DFT results

r²SCAN+rVV10 run on Ca3Zn2Sb4 in C2/m finished: absorptive part ε2 of the interband dielectric function averaged from 800 to 2500 nm = 17
r2SCAN meta-GGA run on rhombohedral Y3Zn2Al7 in No. 166 finished: absorptive part ε2 of the interband dielectric function averaged from 800 to 2500 nm = 51
r2SCAN meta-GGA run on Mg2Ag2Au3 in C2/m finished: absorptive part ε2 of the interband dielectric function averaged from 800 to 2500 nm = 46
r2SCAN meta-GGA run on hexagonal ZrCoSn in No. 189 finished: absorptive part ε2 of the interband dielectric function averaged from 800 to 2500 nm = 22
r2SCAN meta-GGA run on Ca6AgZn in I4/mmm finished: absorptive part ε2 of the interband dielectric function averaged from 800 to 2500 nm = 20
r2SCAN meta-GGA run on trigonal Sc2Ir3Zn in No. 164 finished: absorptive part ε2 of the interband dielectric function averaged from 800 to 2500 nm = 24
r2SCAN meta-GGA run on Hf2ZrIn3 in Cmmm finished: absorptive part ε2 of the interband dielectric function averaged from 800 to 2500 nm = 18
r2SCAN meta-GGA run on tetragonal YSc2Ga4 in No. 139 finished: absorptive part ε2 of the interband dielectric function averaged from 800 to 2500 nm = 22